Computed values

## a-GaZnO (Ga:Zn = 1:5), Ga atom (neighbours O at 1.84, 1.86, 1.86 and 1.87 Å; nearest metal Zn at 3.00 Å; 4.69 Å from the defect) at an O vacancy (charge +1; the missing O was bonded to 1 Ga and 2 Zn; nearest metals Zn at 1.5 Å, Zn at 1.8 Å, Ga at 2.9 Å, Zn at 3.0 Å and Zn at 3.5 Å)
LAK on r2SCAN geometries results
remark: a learned potential made the glass; it may ionize in a larger cell; this form is never the stable one in HSE06
s-orbital spin population in the atom's PAW sphere: 0.009 electrons
spin-up minus spin-down p occupancy of the atom's PAW sphere: 0.009 electrons
d-orbital spin population in the atom's PAW sphere: 0.001 electrons

## amorphous In-Ga-Zn-O (In:Ga:Zn = 3:1:2), In atom (neighbours O at 2.08, 2.09, 2.18, 2.39 and 2.53 Å; nearest metal Zn at 3.24 Å; 1.98 Å from the defect) with the most spin in its sphere at an O vacancy (charge +1; the missing O was bonded to 3 In; nearest metals In at 2.0 Å, In at 2.0 Å, In at 2.2 Å, Ga at 3.5 Å and Zn at 3.7 Å)
LAK on r2SCAN geometries results
remark: a learned potential made the glass; this form is never the stable one in HSE06
s-orbital spin population in the atom's PAW sphere: 0.062 electrons
spin-up minus spin-down p occupancy of the atom's PAW sphere: 0.057 electrons
d-orbital spin population in the atom's PAW sphere: 0.004 electrons

## amorphous In-Ga-Zn-O (In:Ga:Zn = 2:1:2), Zn atom (neighbours O at 1.95, 1.97 and 2.04 Å; nearest metal Zn at 2.82 Å; 1.81 Å from the defect) with the most spin in its sphere at an O vacancy (charge +1; the missing O was bonded to 2 In and 2 Zn; nearest metals Zn at 1.8 Å, Zn at 1.9 Å, In at 2.2 Å, In at 2.6 Å and Ga at 3.3 Å)
r2SCAN results
remark: a learned potential made the glass; it may ionize in a larger cell; this form is never the stable one in HSE06
s-orbital spin population in the atom's PAW sphere: 0.050 electrons
spin-up minus spin-down p occupancy of the atom's PAW sphere: 0.045 electrons
d-orbital spin population in the atom's PAW sphere: 0.008 electrons

## a-InGaO (In:Ga = 1:1), In atom (neighbours O at 2.09, 2.21, 2.25, 2.33 and 2.35 Å; nearest metal Ga at 3.15 Å; 2.07 Å from the defect) with the most spin in its sphere at an O vacancy (charge +1; the missing O was bonded to 3 In; nearest metals In at 2.0 Å, In at 2.1 Å, In at 2.5 Å, Ga at 3.4 Å and In at 3.4 Å)
r2SCAN results
remark: a learned potential made the glass; this form is never the stable one in HSE06
s-orbital spin population in the atom's PAW sphere: 0.129 electrons
spin-up minus spin-down p occupancy of the atom's PAW sphere: 0.083 electrons
d-orbital spin population in the atom's PAW sphere: 0.004 electrons

## amorphous InGaZnO4 cooled from the melt at 270 K/ps, Ga atom (neighbours O at 1.84, 1.86, 1.87 and 1.97 Å; nearest metal Zn at 2.90 Å; 1.86 Å from the defect) at an O vacancy (charge +1; the missing O was bonded to 2 In, 1 Ga and 1 Zn; nearest metals Ga at 1.9 Å, Zn at 2.0 Å, In at 2.2 Å, In at 2.3 Å and In at 3.7 Å)
HSE06 on r2SCAN geometries results
remark: a learned potential made the glass; it may ionize in a larger cell; this form is never the stable one in HSE06
s-orbital spin population in the atom's PAW sphere: 0.012 electrons
spin-up minus spin-down p occupancy of the atom's PAW sphere: 0.011 electrons
d-orbital spin population in the atom's PAW sphere: 0.005 electrons

## a-InZnO (In:Zn = 1:2), O atom (neighbours Zn at 1.95 Å (which has 4 O), In at 2.04 Å (5 O), In at 2.05 Å (4 O); 5.42 Å from the defect) at an O vacancy holding one H (charge 0; as H on metal; the missing O was bonded to 1 In and 2 Zn; nearest metals Zn at 1.8 Å, Zn at 2.0 Å, In at 2.1 Å, In at 3.2 Å and Zn at 3.3 Å)
HSE06 on r2SCAN geometries results
remark: a learned potential made the glass; it may ionize in a larger cell; this form is never the stable one in HSE06
s-orbital spin population in the atom's PAW sphere: 0.008 electrons
spin-up minus spin-down p occupancy of the atom's PAW sphere: 0.053 electrons

## amorphous In-Ga-Zn-O (In:Ga:Zn = 1:2:1), O atom (neighbours Ga at 1.84 Å (which has 4 O), Ga at 1.96 Å (3 O), Zn at 2.10 Å (4 O), Ga at 2.33 Å (5 O); 2.71 Å from the defect) at an O vacancy (charge +1; the missing O was bonded to 1 In and 2 Ga; nearest metals Ga at 1.7 Å, In at 2.7 Å, Ga at 2.9 Å, Ga at 3.0 Å and Zn at 3.1 Å)
HSE06 on r2SCAN geometries results
remark: a learned potential made the glass; this form is never the stable one in HSE06
s-orbital spin population in the atom's PAW sphere: 0.007 electrons
spin-up minus spin-down p occupancy of the atom's PAW sphere: 0.047 electrons

## amorphous In-Ga-Zn-O (In:Ga:Zn = 3:1:1), In atom (neighbours O at 2.04, 2.11, 2.15, 2.17, 2.24 and 2.25 Å; nearest metal Zn at 2.91 Å; 3.69 Å from the defect) at interstitial H (charge 0; as H on metal; nearest metals Zn at 1.7 Å, In at 1.9 Å, In at 3.4 Å, In at 3.5 Å and Zn at 3.6 Å)
HSE06 on r2SCAN geometries results
remark: a learned potential made the glass; the structure isn't a minimum in HSE06; this form is never the stable one in HSE06
s-orbital spin population in the atom's PAW sphere: -0.002 electrons
spin-up minus spin-down p occupancy of the atom's PAW sphere: -0.003 electrons
d-orbital spin population in the atom's PAW sphere: 0.001 electrons